compound & system & functional & remark & number of free holes per dopant \\
\hline
Ca-doped InSb (F-43m, 4.5×10²⁰ cm⁻³, 3.12% of In sites substituted) & periodic array of neutral dopants, at the undoped r2SCAN+rVV10 lattice, no spin-orbit coupling & DFT-r2SCAN & not checked against measurements & 1 \\